r2SCAN+rVV10 predicts that rhombohedral Rb2HgNpCl6 [R-3] has a hole mass (in the ab plane) of 1.5 m_e and a hole mass (along c) of 3.9 m_e.

r2SCAN+rVV10 predicts that monoclinic Cm(NO3)(OH)2 [P2_1] has a hole mass (along b) of 11 m_e and a hole mass (along a) of 25 m_e.

r2SCAN+rVV10 predicts that orthorhombic RaMgS2 [Pmmn] has a hole mass (along b) of 0.60 m_e, a hole mass (along a) of 1.1 m_e and a hole mass (along c) of 1.5 m_e.

r2SCAN+rVV10 predicts that Cs3Pr2TbTe6 [C2/m] has a hole mass (along a) of 0.40 m_e, a hole mass (along b) of 0.40 m_e and a hole mass (normal to the ab plane) of 2.5 m_e.

r2SCAN+rVV10 predicts that rhombohedral Na4NdSm3Se8 [R-3m] has a hole mass (in the ab plane) of 1.1 m_e and a hole mass (along c) of 0.97 m_e.

r2SCAN+U predicts that orthorhombic CaAg2NiF6 [Pmmn] has a hole mass (along a) of 8.8 m_e and a hole mass (along b) of 20 m_e.

r2SCAN+U predicts that Ca3CoIrO6 [C2/c] has a hole mass (at 6° from the normal to the bc plane) of 6.9 m_e, a hole mass (along b) of 8.2 m_e and a hole mass (at 6° from c) of 12 m_e.

r2SCAN predicts that triclinic TlSnHF6 [P1] has a hole mass (at 3° from [01−1]) of 2.4 m_e, a hole mass (at 2° from [011]) of 3.8 m_e and a hole mass (at 3° from the normal to the bc plane) of 17 m_e.

r2SCAN gives proustite (Ag3AsS3) a hole mass (in the ab plane) of 0.46 m_e and a hole mass (along c) of 1.1 m_e.

r2SCAN+rVV10 predicts that SnCl4·3H2O [P21/c] has a hole mass (along a) of 29 m_e, a hole mass (along b) of 31 m_e and a hole mass (along c) of 42 m_e.

r2SCAN predicts that orthorhombic Zr2O(PO4)2 [Cmce] has a hole mass (along b) of 2.8 m_e, a hole mass (along a) of 2.8 m_e and a hole mass (along c) of 16 m_e.

r2SCAN+U gives Li3Ni4O8 [C2/m] a hole mass (at 17° from a) of 0.83 m_e, a hole mass (along b) of 1.9 m_e and a hole mass (at 17° from the normal to the ab plane) of 2.9 m_e.

r2SCAN+U gives triclinic Na2ZnU2(C2O4)6·4H2O [P-1] a hole mass (along a) of 6.1 m_e.

r2SCAN predicts that triclinic Eu2GeRuO8 [P1] has a hole mass (at 7° from [1−10]) of 2.9 m_e, a hole mass (at 13° from c) of 7.2 m_e and a hole mass (at 15° from [111]) of 28 m_e.

r2SCAN gives monoclinic InGa2AlS6 [C2/c] a hole mass (normal to the bc plane) of 0.56 m_e, a hole mass (along b) of 2.8 m_e and a hole mass (along c) of 4.5 m_e.

r2SCAN+rVV10 predicts that monoclinic C4H6N4 [C2/c] has a hole mass (at 5° from [101]) of 1.9 m_e, a hole mass (along b) of 11 m_e and a hole mass (at 15° from [10−1]) of 11 m_e.